Relaxed structures from a DFT study of Al on Si's site near the interface of Si3N4 on the polar faces of Al0.25Ga0.75N

They can include metastable forms and reference structures, such as a clean host or a free molecule. Learned potentials proposed many of the starting structures, and made any amorphous part.

A periodic cell (Al41Ga110H42N292Si99, charge +1), relaxed in HSE06:
584
Lattice="11.0371 11.4701 0 -11.9201 11.4701 0 -0.3003 -0.2072 23.7841" pbc="T T T"
H -4.178 10.323 0.021
H 7.288 10.32 0.021
N 0.046 6.642 0.523
N -1.731 12.676 0.508
N 9.762 12.682 0.467
N -0.406 18.105 0.545
N -2.296 4.423 0.668
N -2.754 15.885 0.692
N 0.758 3.531 0.826
N 2.127 8.908 0.841
N -0.916 9.691 0.828
N -7.175 11.08 0.766
N 4.311 11.08 0.778
N -4.93 13.454 0.806
N 6.556 13.46 0.8
N -8.085 14.188 0.827
N 3.396 14.196 0.846
N -5.834 16.499 0.769
N 5.662 16.512 0.779
N 1.681 20.371 0.848
N -1.356 21.155 0.828
N -3.17 7.381 0.913
N -6.237 8.045 0.918
N 5.248 8.046 0.913
N 0.305 14.999 0.859
N -3.614 18.846 0.926
N 3.104 5.811 0.958
N -4.009 10.424 1.009
N 7.475 10.428 1.006
N -10.282 11.889 0.953
N 1.195 11.895 0.965
N 2.66 17.279 0.97
Ga 8.308 13.978 1.237
Al 0.41 1.685 1.349
Ga -1.335 7.864 1.324
Al -2.232 10.968 1.335
Al 9.256 10.976 1.315
Ga -3.187 13.98 1.267
Ga -1.78 19.334 1.341
Ga -0.52 4.879 1.384
Ga -3.633 5.582 1.446
Ga 1.792 7.056 1.366
Al 0.84 10.195 1.422
Ga -5.384 11.746 1.423
Ga 6.104 11.754 1.424
Ga -8.557 12.367 1.433
Ga 2.926 12.371 1.435
Al -0.034 13.155 1.376
Ga -6.235 14.663 1.401
Ga 5.253 14.671 1.399
Ga -0.975 16.349 1.408
Ga 1.347 18.522 1.381
Al 0.398 21.662 1.422
Ga 2.583 4.098 1.451
Al 4.765 6.274 1.454
Ga -4.492 8.632 1.542
Ga 6.991 8.638 1.544
Ga -7.579 9.333 1.495
Ga 3.905 9.332 1.493
Ga 2.139 15.569 1.47
Ga -4.092 17.051 1.451
Al 4.323 17.742 1.461
N -2.682 2.518 3.248
N -2.255 10.937 3.244
N 9.232 10.939 3.233
N 0.361 1.757 3.266
N -0.512 4.845 3.297
N -1.377 7.84 3.284
N 0.861 10.075 3.328
N -0.086 13.227 3.286
N -3.131 13.988 3.266
N -0.959 16.317 3.321
N -1.816 19.311 3.3
N 0.421 21.546 3.33
N 2.578 4.052 3.397
N -3.649 5.547 3.367
N 4.83 6.329 3.371
N 1.735 7.112 3.361
N -4.532 8.611 3.45
N -7.582 9.32 3.422
N 3.902 9.321 3.416
N -5.395 11.674 3.373
N 6.092 11.678 3.369
N -8.426 12.424 3.38
N 3.055 12.427 3.383
N -6.258 14.791 3.36
N 5.223 14.793 3.359
N 2.133 15.524 3.414
N -4.094 17.018 3.374
N 4.384 17.797 3.38
N 1.291 18.58 3.379
N 6.953 8.616 3.451
Ga -1.377 1.244 3.936
Ga -2.271 4.286 3.946
Al 3.045 5.827 3.907
Ga -0.933 9.643 3.924
Ga -10.233 11.917 3.911
Ga 1.249 11.916 3.912
Ga -1.825 12.712 3.945
Ga -4.925 13.481 3.932
Ga 6.561 13.486 3.925
Al 2.6 17.298 3.926
Ga -1.371 21.119 3.932
Ga 0.805 3.521 3.956
Ga -0.032 6.606 3.977
Ga -3.148 7.34 3.972
Al -6.264 8.076 4.014
Al 5.221 8.078 4.008
Al 2.144 8.851 3.985
Ga -4.031 10.431 3.969
Ga 7.458 10.437 3.967
Ga -7.137 11.141 4.034
Ga 4.351 11.144 4.025
Ga -8.017 14.224 3.985
Ga 3.466 14.226 3.988
Ga 0.362 14.993 3.971
Ga -2.719 15.758 3.962
Al -5.831 16.525 3.976
Al 5.649 16.525 3.975
Ga -0.474 18.078 4
Ga -3.588 18.814 3.98
Al 1.697 20.322 3.999
N 3.005 5.833 5.832
N -1.378 1.223 5.891
N 0.778 3.538 5.912
N -2.225 4.294 5.896
N -0.032 6.55 5.924
N -3.148 7.351 5.907
N -6.29 8.119 5.894
N 5.2 8.123 5.885
N -9.316 8.843 5.903
N 2.171 8.843 5.883
N -0.95 9.642 5.873
N -4.062 10.446 5.922
N 7.428 10.452 5.918
N -10.225 11.924 5.888
N 1.255 11.926 5.888
N -1.827 12.692 5.897
N -4.931 13.422 5.906
N 6.55 13.426 5.899
N -8.023 14.214 5.928
N 3.456 14.217 5.931
N 0.334 15.008 5.928
N -2.667 15.762 5.914
N -5.809 16.507 5.861
N 5.665 16.506 5.861
N 2.556 17.303 5.857
N -3.58 18.826 5.917
N -1.381 21.115 5.884
N -7.113 11.122 5.987
N 4.377 11.126 5.973
N -0.472 18.02 5.952
Ga -2.713 2.493 6.508
Ga 2.571 4.047 6.511
Al -0.493 4.794 6.512
Ga -3.606 5.548 6.492
Ga 4.774 6.317 6.505
Al 1.723 7.08 6.462
Ga -1.368 7.858 6.514
Ga -4.507 8.631 6.498
Ga 6.98 8.642 6.5
Al -7.586 9.354 6.52
Al 3.904 9.361 6.503
Ga -10.645 10.141 6.547
Ga 0.832 10.132 6.516
Ga -2.274 10.909 6.531
Ga 9.215 10.912 6.54
Al -5.376 11.676 6.528
Al 6.112 11.68 6.526
Ga 3.022 12.427 6.548
Ga -0.059 13.2 6.544
Ga -3.16 13.961 6.518
Ga -6.252 14.724 6.529
Ga 5.23 14.721 6.534
Ga 2.13 15.511 6.526
Al -0.935 16.264 6.531
Ga -4.045 17.025 6.498
Ga 4.331 17.779 6.517
Al 1.282 18.555 6.497
Ga -1.803 19.339 6.535
Ga 0.388 1.733 6.55
Ga -8.47 12.429 6.557
N 1.726 7.068 8.345
N -0.485 4.779 8.408
N -3.657 5.538 8.428
N -4.541 8.607 8.444
N 6.953 8.622 8.444
N -7.558 9.313 8.412
N 3.937 9.326 8.389
N -5.389 11.676 8.435
N 6.102 11.681 8.432
N -0.923 16.242 8.434
N -4.087 17.016 8.436
N 1.287 18.548 8.391
N 0.423 1.691 8.524
N -2.717 2.493 8.451
N 2.615 3.998 8.473
N -6.659 6.296 8.482
N 4.829 6.311 8.463
N -1.382 7.885 8.451
N -10.627 10.182 8.525
N 0.841 10.164 8.48
N -2.281 10.909 8.487
N 9.219 10.905 8.493
N -8.499 12.464 8.524
N 2.991 12.456 8.508
N -0.033 13.155 8.524
N -3.162 13.958 8.471
N -6.286 14.746 8.49
N 5.189 14.74 8.496
N 2.166 15.455 8.497
N -1.806 19.369 8.477
Ga -2.276 4.303 9.018
Ga -0.033 6.591 9.008
Ga -3.171 7.34 9.006
Al -6.263 8.069 9.028
Al 5.229 8.086 9.017
Ga 2.168 8.827 9.045
Ga -7.176 11.118 9.043
Ga -2.721 15.772 9.03
Al -5.814 16.501 9.04
Ga -0.478 18.06 9.031
Ga -3.602 18.828 9.01
Ga -1.385 1.227 9.099
Ga 0.846 3.509 9.12
Al -5.373 5.017 9.055
Ga 3.023 5.807 9.075
Ga -9.325 8.842 9.112
Ga -0.931 9.666 9.135
Ga -4.066 10.387 9.065
Ga 7.432 10.405 9.082
Ga 4.322 11.123 9.057
Al 1.284 11.895 9.1
Ga -1.835 12.69 9.1
Ga -4.946 13.457 9.093
Ga 6.546 13.46 9.09
Al -8.022 14.223 9.089
Al 3.46 14.205 9.108
Ga 0.402 14.962 9.126
Ga 2.577 17.263 9.101
Al -10.203 11.915 9.163
Ga -1.357 21.153 9.189
N -2.276 4.312 10.941
N -0.012 6.636 10.932
N -3.148 7.36 10.915
N -6.283 8.058 10.919
N 5.219 8.088 10.905
N -5.793 16.471 10.929
N -3.571 18.851 10.918
N -1.396 1.286 11.04
N -5.355 4.982 10.954
N 2.97 5.83 11.021
N 2.201 8.759 10.98
N -4.071 10.383 11.033
N 7.439 10.412 11.046
N -7.231 11.029 10.988
N 4.28 11.041 11.005
N 1.242 11.876 10.997
N -8.014 14.223 10.997
N 3.462 14.2 11.017
N -2.721 15.767 10.957
N -0.459 18.079 10.958
N 0.825 3.491 11.118
N -9.303 8.781 11.082
N -0.957 9.723 11.13
N -10.221 11.914 11.109
N -1.835 12.742 11.101
N -4.881 13.431 11.069
N 6.61 13.446 11.065
N 2.509 17.266 11.055
N 0.367 14.897 11.176
N -1.352 21.207 11.21
Ga -0.503 4.864 11.515
Ga 4.783 6.28 11.542
Al -0.048 13.089 11.53
Ga -0.95 16.308 11.532
Al 0.355 1.711 11.647
Al -2.672 2.577 11.563
Ga -3.616 5.602 11.582
Ga -6.708 6.24 11.564
Ga -1.39 7.878 11.579
Ga -4.512 8.561 11.562
Ga 6.987 8.597 11.555
Al -7.558 9.242 11.611
Al 3.912 9.259 11.575
Ga -5.468 11.613 11.578
Ga 6.035 11.636 11.606
Ga -8.428 12.433 11.637
Al -3.142 14.042 11.58
Ga -6.247 14.709 11.627
Ga 5.232 14.676 11.629
Ga -4.065 17.092 11.557
Ga -1.817 19.354 11.607
Al 1.68 7.066 11.665
Ga 0.926 10.036 11.717
Ga -2.369 10.976 11.688
Ga 9.147 11.019 11.745
Ga 3.013 12.386 11.695
Al 1.225 18.516 11.684
Ga 2.603 4.06 11.77
Ga 2.159 15.478 11.801
Ga -10.534 10.095 11.872
H 0.246 1.512 13.225
H 3.006 12.489 13.275
H -8.031 12.677 13.332
N -2.456 2.952 13.36
N -0.658 5.228 13.44
N 5 6.153 13.44
N -4.53 8.229 13.447
N 6.977 8.304 13.449
N -5.935 11.386 13.381
H 0.117 12.416 13.374
N -3.003 14.434 13.392
N -3.39 5.756 13.499
N -6.528 6.048 13.471
N 1.401 7.194 13.543
N -1.501 7.83 13.475
N 4.028 8.765 13.535
N 1.428 9.854 13.55
N 5.72 11.551 13.456
N -1.102 16.627 13.473
N -3.848 17.254 13.459
N -1.925 19.253 13.502
N 2.957 4.299 13.637
N -7.433 8.643 13.56
N 0.946 18.603 13.554
N -6.391 14.646 13.666
N 2.425 15.642 13.701
N -9.9 9.816 13.816
N -3.022 11.521 13.812
N 8.658 11.468 13.778
N 5.135 14.601 13.772
Si -2.286 4.572 13.92
H 0.012 4.569 13.864
H -7.209 9.578 13.937
H 4.261 9.7 13.903
H -5.426 14.832 13.943
H -0.458 15.946 13.879
Si -2.782 16.063 13.916
Si -3.087 7.406 14.002
Si -6.013 7.558 14.048
Si 5.458 7.672 14.02
H 6.08 14.955 13.962
Si -3.537 18.884 14.001
Si -0.202 6.876 14.092
Si -0.652 18.288 14.131
Si 4.029 16.069 14.226
Si -7.362 16.155 14.179
H 0.483 2.663 14.303
Si 2.288 8.518 14.256
H -2.289 11.032 14.343
H 9.39 10.968 14.335
Si -6.549 12.758 14.332
Si 1.936 19.793 14.317
H -0.132 13.898 14.404
Al 0.683 11.124 14.502
Si -4.653 11.187 14.466
Si 7.045 11.201 14.488
Si 5.355 12.878 14.531
Si -3.314 13.235 14.534
Si 8.515 13.2 14.534
N 0.585 3.418 14.99
Si 2.198 3.932 15.106
Si -10.569 10.592 15.115
N -4.875 12.864 15.056
N 0.026 14.59 15.129
N 6.975 12.879 15.166
Si 1.662 15.207 15.174
N -10.393 12.268 15.371
N -1.235 22.112 15.539
N -2.234 4.326 15.586
N -0.816 10.931 15.626
N -2.738 15.896 15.582
N 5.65 7.72 15.732
N -3.003 7.907 15.702
N 2.866 14.053 15.728
N -8.546 14.204 15.681
N -3.466 19.29 15.717
N -1.313 1.855 15.765
N -0.371 6.832 15.845
N -5.794 7.62 15.761
N -4.942 10.175 15.78
N 6.709 10.201 15.81
N -7.347 11.877 15.76
N 1.84 11.245 15.884
N 4.502 12.042 15.862
N -2.251 13.409 15.911
N 4.158 16.242 15.944
N -7.213 16.309 15.919
N -0.836 18.241 15.881
Si -0.816 3.481 16.018
N 2.731 8.267 16.001
N 2.346 19.469 16.009
Si -0.072 0.799 16.145
Si -1.433 14.933 16.072
H -2.393 5.124 16.185
N 1.969 5.298 16.224
Si -8.918 12.651 16.153
H -2.874 16.707 16.167
Si -4.46 8.591 16.282
Si 7.043 8.586 16.296
Si 2.862 12.489 16.331
N 1.415 16.605 16.252
Si -1.305 12.245 16.5
Si -1.635 7.653 16.725
Si -7.123 7.892 16.745
Si 4.324 8.009 16.708
N -10.186 10.011 16.75
Si -6.262 10.849 16.774
Si 5.425 10.896 16.812
Si -7.387 14.817 16.81
Si -2.117 19.053 16.757
H -5.561 13.477 16.873
Si 4.027 14.777 16.866
Si 3.459 5.414 17.033
Si 0.511 5.795 16.983
N 1.444 10.464 17.033
H 5.99 13.624 16.991
Si 2.917 16.834 17.048
Si -0.001 17.179 17.027
Si -0.226 10.358 17.173
Si -0.799 21.66 17.156
N -7.251 9.535 17.384
N 4.312 9.645 17.392
N -0.385 4.253 17.457
Si -8.98 9.129 17.455
Si 2.573 9.311 17.487
N -6.258 13.806 17.547
N -0.933 15.645 17.506
N 5.251 13.898 17.641
H -4.651 6.076 17.678
N -1.058 9.02 17.73
H -5.118 17.549 17.702
N -9.366 12.862 17.784
N -1.613 20.38 17.799
N -0.133 0.305 17.865
N -2.059 6.503 17.92
N 4.031 6.753 17.907
N 2.261 12.827 17.895
N 3.56 18.139 17.941
N 3.505 4.025 18.035
N -4.398 8.772 18
N 7.096 8.786 18.013
N -5.101 11.584 18.02
N -0.732 11.878 18.012
N -2.523 17.91 17.953
N 6.485 11.637 18.08
N 2.999 15.467 18.069
H -9.919 12.13 18.203
H 1.837 12.035 18.348
N 0.614 6.783 18.422
H 8.371 13.619 18.431
N 0.156 18.188 18.445
Si -3.523 6.03 18.624
Si -4.147 10.356 18.736
Si -3.997 17.488 18.657
Si 7.411 10.37 18.759
Si -9.245 14.231 18.785
Si -1.398 3.913 18.892
Si 2.22 14.213 18.866
N -1.8 2.226 18.958
Si -6.04 12.766 18.989
Si 5.514 12.779 19.04
Si -1.906 15.358 18.963
N -2.357 13.688 19.134
N -3.107 4.462 19.175
Si -0.893 6.54 19.209
N -9.39 8.831 19.19
N 2.12 8.886 19.176
H -3.366 13.694 19.215
N -3.586 15.93 19.222
Si -1.361 17.986 19.241
Si -1.096 0.698 19.279
Si -1.346 9.326 19.45
N -2.542 10.653 19.404
N 9.007 10.677 19.376
Si -1.661 12.166 19.486
Si -1.796 20.771 19.502
Si 4.264 6.316 19.642
Si -4.99 8.119 19.564
Si 6.499 8.145 19.568
Si 3.813 17.737 19.664
N 1.315 3.057 19.827
Si 1.611 7.296 19.764
N -6.947 11.413 19.801
N 4.554 11.459 19.822
Si 1.151 18.722 19.799
N -0.535 5.007 19.918
N 0.81 14.49 19.851
N -8.094 13.772 19.953
N -6.512 16.402 20.016
N 4.979 16.391 20.027
N -1.01 16.456 19.955
N 2.567 5.89 20.105
N -3.969 6.874 20.087
N -1.575 7.809 20.133
N -6.599 7.915 20.101
N 4.889 7.952 20.103
N 3.33 13.83 20.089
N 2.108 17.317 20.141
N -4.429 18.35 20.11
N -4.868 9.748 20.171
N 6.648 9.768 20.179
N -5.521 13.983 20.2
N -2.025 19.251 20.18
Si -4.365 4.099 20.281
N 5.97 13.987 20.25
Si -4.846 15.575 20.305
N -0.013 9.915 20.413
Si -9.759 10.068 20.426
Si 1.732 10.087 20.43
N -9.781 11.799 20.353
N 1.704 11.809 20.402
Si 1.135 4.686 20.46
Si 0.659 16.125 20.49
N -0.46 21.363 20.461
Si -6.703 9.742 20.649
Si -8.15 12.214 20.644
Si -7.034 14.856 20.601
Si 4.796 9.771 20.655
Si 3.342 12.24 20.685
Si 4.47 14.864 20.653
Si 1.137 1.617 20.901
N -0.481 0.956 20.994
H -0.384 10.67 20.998
Si 0.684 13.073 20.956
H -0.818 22.18 20.967
N -0.932 12.375 21.113
Si -2.773 7.399 21.299
H 0.145 8.236 21.325
Si -3.232 18.856 21.331
N 0.701 7.384 21.379
N 0.248 18.829 21.41
H -0.286 19.696 21.362
N -8.339 9.892 21.515
N 3.157 9.911 21.517
Si -4.223 10.096 21.765
Si 7.272 10.106 21.777
N -4.119 4.362 22.025
N -3.554 11.763 22.026
N 7.94 11.762 22.016
N -4.587 15.811 22.043
N 0.783 4.847 22.173
N -1.919 6.055 22.194
N -3.273 8.756 22.165
N 8.205 8.755 22.186
N 0.317 16.303 22.201
N -2.387 17.508 22.227
N -5.952 10.153 22.252
N 5.541 10.166 22.258
H -4.37 12.311 22.318
H 7.134 12.312 22.33
N -7.851 12.418 22.322
N -7.417 15.121 22.258
N 4.096 15.137 22.307
Si -1.661 1.271 22.375
N 1.674 2.309 22.39
N -1.362 3.053 22.374
H 5.443 6.145 22.399
H -5.998 6.164 22.407
N 3.64 12.426 22.36
N 1.231 13.785 22.426
N -1.822 14.508 22.412
Si -0.157 6.258 22.482
Si -2.123 12.731 22.457
Si -0.621 17.714 22.508
Si -2.51 4.429 22.679
Si -2.974 15.884 22.703
Si -7.429 10.835 22.801
Si 4.064 10.841 22.816
Si -6.17 16.228 22.802
Si 5.343 16.246 22.811
Si 0.376 3.365 22.887
Si -8.498 13.887 22.892
Si 2.994 13.905 22.909
Si -0.078 14.827 22.923
H 1.895 8.69 23.606
H -1.27 9.471 23.59
H 1.449 20.148 23.612
H -1.706 20.925 23.59
H -3.526 7.329 23.687
H -6.509 7.884 23.682
H 4.979 7.887 23.678
H -3.965 18.796 23.701
